low-density amorphous InGaZnO4 (5.53 g/cm³), O atom (bonded to 3 In and 1 Ga at 1.89 to 2.26 Å), pristine structure from quench run 3
functional: r²SCAN
remark: such values missed their lab check; a learned potential made the glass
quadrupole coupling C_Q of ¹⁷O: 2.14 MHz
field-gradient asymmetry η: 0.76

S interstitial at the asymmetric 70° (10 -6 -4 1)/(8 -6 -2 -9) grain boundary in hcp Ru, 76 sites prescreened with a machine-learned potential, this one at rank 2 from the most stable, 0.99 solute atoms per square nanometre
functional: PBEsol + Landauer transport
remark: the same calculation in r2SCAN missed its lab check on pure metals' clean boundaries; the solute changed the boundary's structure
specific resistance added to the clean boundary's: 0.032 fΩ m²
specific resistance: 0.795 fΩ m²
mean electron reflection probability (incident from the (10 -6 -4 1) grain): 52.7 %
mean electron reflection probability (incident from the (8 -6 -2 -9) grain): 58.4 %
Landauer conductance per area: 0.6985 ×10¹⁵ S/m²

layer of CH3 adsorbed on the silicon-terminated (210) face of HfSi (indexed with b < c < a), cell cross-section 1.07 nm^2
functional: rev-vdW-DF2
work function (0.9 per nm²): 4.01 eV
mean Bader charge per adsorbate (0.9 per nm²): -0.69 e
work function (1.9 per nm²): 4.87 eV
mean Bader charge per adsorbate (1.9 per nm²): -0.53 e
work function (3.7 per nm²): 4.80 eV
mean Bader charge per adsorbate (3.7 per nm²): -0.55 e

the gas-phase dissociative electron attachment e⁻ + Ta(NtBu)Cl → TaCl⁻ + NtBu
functional: B2GP-PLYP-D3(BJ)//ωB97X-D3(BJ)
remark: not checked against measurements; includes a large, rough spin-orbit shift
thermochemical threshold energy at 0 K: 5.14 eV

an O vacancy near the interface of amorphous Al2O3 on amorphous InGa3Zn2O8, 1.1 Å into the amorphous InGa3Zn2O8 from interface 1, total charge +2, reaction: H in the O vacancy + H on a nearby anion → the vacancy + H2
functional: r²SCAN + transition-state theory with a kT/h prefactor
remark: one path at one site in one model; not checked against measurements
log10 of the zero-point-corrected reverse rate per second (at 125 °C): 4.5
log10 of the zero-point-corrected reverse rate per second (at 400 °C): 8.2

the aqueous cleavage of the Si-N bond of Si(NH2)2(OH)-NHSiH3 (a cluster model of silicon nitride) by water (helped by acetic acid), 3 further explicit waters, etchant at 1 mol/L, associative path
functional: r²SCAN-D4/SMD//B3LYP-D4
remark: this method missed its lab check
Gibbs energy of the product complex relative to the separated reactants (25 °C): -92.4 kJ/mol

the gas-phase reaction Mo(CO)5 + SiH3OH → MoH(OSiH3)(CO)5, second reactant: a molecular model of a lone silanol, in its smallest model; surface modeled: silica
functional: ωB97X-D3(BJ)
activation entropy at 298 K and 1 bar (from separated reactants, singlet path): -157.3 J/(mol K)
zero-point contribution to the activation enthalpy (from separated reactants, singlet path): -8.5 kJ/mol

dissociative electron attachment to gas-phase CFCl2Br yielding CFClBr⁻ + Cl
functional: PBE0-D3(BJ)//ωB97X-D3(BJ)
remark: not checked against measurements
thermochemical threshold energy at 0 K: 1.07 eV

neutral Sr atom interacting with a neutral Re atom in vacuum, lowest-lying state found, rV(r)/(Z_1Z_2) in atomic units
functional: scalar-relativistic r²SCAN
remark: not checked against measurements
screening function (0.35 Å apart): 0.0823
screening function (0.4 Å apart): 0.0646
screening function (0.45 Å apart): 0.0512
screening function (0.5 Å apart): 0.0403
screening function (0.6 Å apart): 0.0255
screening function (0.7 Å apart): 0.0169

Hf(OiPr)4 adsorbed on dried amorphous SiO2, with strained, exposed Si and 1.4 free OH per nm², coverage 0.34 per nm², reacted: split into HfC9H21O3 (on O and Si) and C3H7O (on Si), 1 Hf-O bond opened
functional: r²SCAN+rVV10
remark: this method missed its lab check; one small patch, and a learned potential made the glass; counts from the monomer, though the vapour can be largely dimers; the surface is metastable, as it has a lower form; other products may be lower
reactive adsorption energy from the gas (negative if exothermic): -5.10 eV

CH4 on the (111) face of fluorinated bixbyite Y2O3 with 3.1 bridging F/nm², 0.52 intact molecules per nm²
functional: r²SCAN+rVV10
shortest nonbonded distance from adsorbate H to surface Y: 3.06 Å
largest change in C-H bond length on adsorption: 0.006 Å

orthorhombic (Pca2_1) Hf0.5Zr0.5O2(111) ferroelectric capacitor with Ru(0001) electrodes at zero bias, 6 cation planes thick, ordered alloy, hcp Ru strained to fit the film, abrupt single-domain model, polarization counted from cubic fluorite, with 1/2 O removed and 1/2 F added for each outermost cation at its top interface, polarized toward the top interface
functional: TASK on r²SCAN+rVV10 geometries
remark: not checked against measurements
shift of the top interface's electron barrier from the stoichiometric interface's: -0.14 eV